Computed values

| Crystal | Symmetry | Case | Method | Result |
|---|---|---|---|---|
| Zr3AlN | Pm-3m | - | DFT (PBEsol) | average volume per atom 17 Å³/atom |
| HfZrS4 | - | sheet, +3% uniaxial strain in its plane, at right angles to a shortest lattice vector, other dimensions held | DFT (PBE) | mean nearest-neighbor separation 2.569 Å; out-of-plane distance between the outermost atoms 2.845 Å; shortest Zr–neighbor distance in the first coordination shell 2.576 Å; maximum distance from Zr to its first-shell neighbors 2.606 Å |
| ZnPbSSe | #156 | - | DFT-LDA | ΔH_f -0.4 eV atom⁻¹ |
| BiSbSeTe2 | - | two-dimensional crystal, strained +1.5% along both in-plane axes | DFT (PBEsol) | mean nearest-neighbor separation 2.976 Å; out-of-plane distance between the outermost atoms 7.182 Å; shortest Te–neighbor distance in the first coordination shell 2.993 Å; maximum distance from Te to its first-shell neighbors 3.230 Å |